First-principles data

We ran r2SCAN+rVV10, from the optical spectrum on Sn3Bi2Sb6 in R-3m and found that its intraband plasma frequency is 2.91 eV.
When LiHF2 (lithium bifluoride) in Pnnm is calculated with DFT-HSE06, the theoretical minimum direct band gap is 11.06 eV.
We ran DFT-r2SCAN on ScZrTcZn in F-43m and found that its theoretical energy band gap is 0.0 eV.
When NaTi2N3 in Cmc21 is calculated with r2SCAN+rVV10, the mean atomic volume is 13 Å3/atom.
We ran r2SCAN+rVV10 on SbBr3 (antimony tribromide) in R-3 and found that its formation energy per atom is -0.7 eV atom⁻¹. Experiment gives SbBr3 (orthorhombic) a formation enthalpy of -260 kJ/mol, or -0.674 eV/atom (293 K).
When Re3Se4Cl in P-1 is calculated with r2SCAN+rVV10, the conduction-band effective mass is 1.81 mₑ.
We ran r2SCAN+D3 on BiTaO4 (bismuth tantalate) in C2/c and found that its mass density is 9.13 g/cm3 and its energy relative to competing phases is 9 meV atom⁻¹. Measurements on BiTaO4 (phase not stated) find a density of 9.149 g/cm³ (from XRD lattice parameters).
When KGeBrF2 in P21/m is calculated with DFT-HSE06, the theoretical energy band gap is 4.6 eV.
We ran isotropic Eliashberg theory in PBEsol on Lu2Rh3Ge in R-3m and found that its superconducting critical temperature T_c from the isotropic Eliashberg equations is 1.2 K.
When Li2ThBr6 in P-31m is calculated with r2SCAN+rVV10, the mass density is 4.71 g/cm3, the energy relative to competing phases is 36 meV atom⁻¹ and the E_coh is 3.89 eV atom⁻¹.
We ran r2SCAN+rVV10 on CaIn5N2 in P-3m1 and found that its mean atomic volume is 20 Å3/atom.
We ran DFT-r2SCAN on LaFe12B6 in R-3m and found that its mass density is 7.13 g/cm3, its energy relative to competing phases is 78 meV atom⁻¹, its E_coh is 5.27 eV atom⁻¹ and its total DOS at the Fermi energy is 0.61 per eV per atom.